| Crystal | Symmetry | Case | Theory | Remark | Result |
|---|---|---|---|---|---|
| zinc-blende GaP | F-43m | Ti on Ga's site, charge +1, no free-carrier scattering, 1e20 defects/cm³ | r2SCAN + T-matrix and Boltzmann transport | this method missed its lab check on dopants that give free carriers | κ_lat at 300 K with the defects modeled as pure mass disorder 92.3 W m-1 K-1 |
| amorphous InGaZnO_x (In/Ga/Zn molar ratio 1/3/2) | - | O atom (bonded to 2 Ga and 1 Zn at 1.81 to 2.02 Å), defect-free, quenched sample 7 | HSE06 on r2SCAN geometries | such values missed their lab check; a learned potential made the glass | C_Q (e²qQ/h) of ¹⁷O 3.85 MHz |
| reaction Ru(CH2CHCHCH2)(PhEt)* → Ru(CH2CHCHCH2)* + PhEt* on Ru(0001) | - | PhEt: ethylbenzene | harmonic transition-state theory on r2SCAN+rVV10//rev-vdW-DF2 | the same calculation in rev-vdW-DF2 missed its lab check on barriers | log10 of the forward rate coefficient in s⁻¹ at 200 °C 12.0; log10 of the forward rate coefficient in s⁻¹ at 300 °C 12.2; log10 of the forward rate coefficient in s⁻¹ at 400 °C 12.3; lg(k_rev/s⁻¹) at 300 °C, site-normalised, unit coverages 1.3; common logarithm of the reaction probability per molecule striking the surface from the gas at 300 °C 0.0 |
| ordinary oxygen site in the vicinity of the interface of amorphous Al2O3 on amorphous InGaZnO4 | - | 6.4 Å into the amorphous InGaZnO4 from interface 1, total charge +1, reaction: among the atoms of O-H, a step that breaks In-O, Zn-O and O-H and forms Zn-O and O-H | HSE06 hybrid DFT | one path at one site in one model; not checked against measurements | reaction energy, ΔE 0.32 eV |
| Al–Br bond cleavage in Al(N(CH3)2)3Br* to give Al(N(CH3)2)3* and Br* on the Al-terminated (110) surface of Al3Ta | - | - | harmonic transition-state theory on rev-vdW-DF2 | this method missed its lab check on barriers | log10 of the forward rate coefficient in s⁻¹ at 200 °C 6.7; log10 of the forward rate coefficient in s⁻¹ at 300 °C 7.9; log10 of the forward rate coefficient in s⁻¹ at 400 °C 8.8; lg(k_rev/s⁻¹) at 300 °C, site-normalised, unit coverages 2.7 |
| Si(111), with one Cl on each top Si atom | - | etch step (*Si)2SiCl2 + Cl2(g) → (*Si)SiCl3 + *SiCl (Cl2 breaking the Si-Si back bond; once the site has reacted with 1 Cl2), 1.15 nm² cell | rev-vdW-DF2//r2SCAN+rVV10 | not checked against measurements; a ligand bridges two atoms, which the equation doesn't show; an adsorbed atom starts beneath the surface; includes the strain of a crowded layer; other bonds change too | energy of reaction, separated reactants to product -0.73 eV |
| C on O's site in a stack of amorphous HfO2 and amorphous SiO2 between TiN(001) electrodes with 1.7 more O per nm² | - | 2.1 Å from the electrode's outer plane at interface 1 (with the amorphous HfO2), at a site bonded to 2 Hf + 1 Ti, 8.6×10¹³ per cm² | LAK | one site in one model; includes a wider rearrangement of the stack; only its sign was checked against measurements | ΔΦ_B,n (> 0 when the effective work function increases) 0.00 eV |
| monoclinic hafnium(IV) oxide | P2_1/c | tantalum interstitial (Ta_i), net spin 1 μB at charge 0 and 0 μB at charge -1 | r2SCAN + one-dimensional multiphonon theory with HSE06 coupling | such values missed their lab check badly, and real capture can be far faster | direct non-radiative multiphonon capture cross-section for electrons at 300 K, defect initially in charge state 0 2.9e-15 cm² |
| Re(0001) bearing 3.8 terrace Cl per nm² | - | etch step *ReO3 + *Cl → ReO3Cl(g) (the Re is an adatom, and takes Cl from the terrace), 1.05 nm² cell | RPBE//r2SCAN+rVV10 | not checked against measurements; other bonds change too | E_rxn to the isolated products 2.17 eV; ΔE to the adsorbed final state, prior to desorption 0.29 eV; energy to desorb the gaseous product 1.88 eV; energy cost of releasing the gaseous product from its lowest adsorbed form found 1.51 eV |
| ZnInGaO4 | R3m | Y on Ga's site, ordered model, neutral, 1e20 defects/cm³, averaged over directions | r2SCAN + T-matrix and Boltzmann transport | this method missed its lab check; the real, disordered material conducts heat much less well | κ_lat at 300 K with the defects modeled as pure mass disorder 24.6 W m-1 K-1; κ_L (300 K, defect IFC perturbation only) 22.7 W m-1 K-1 |
| beta-trisilicon tetranitride | P6_3/m | germanium atom occupying a silicon lattice site complexed with a nitrogen vacancy defect (Ge_Si–v_N), on the N site with 3 Si neighbours at a mean 1.73 Å, net spin 1 μB at charge 0 and 0 μB at charge -1, in a metastable form at charge -1 | HSE06 hybrid DFT | from an extrapolated curve; such barriers missed their lab check, and real ones can be far lower | classical barrier for hole capture at charge state -1 (configuration-coordinate diagram) 1.16 eV |
| abstraction BCl3(g) + SiCl3(g) → BCl2(g) + SiCl4(g) | - | - | r2SCAN-D4//ωB97X-D3(BJ) | the same calculation in ωB97M-V missed its lab check on activation energies | enthalpy of activation at 298 K (doublet pathway, from separated reactants) 49.0 kJ mol⁻¹ |